Computed values

Formula, Space group, System, Theory, Electronic DOS in a window of about ±0.4 eV centered on the Fermi energy [states/eV per atom]
Ba4LaSn3O12, Im-3m, "Ar_i^{×}, 40-atom cell", BEEF-vdW, 0.553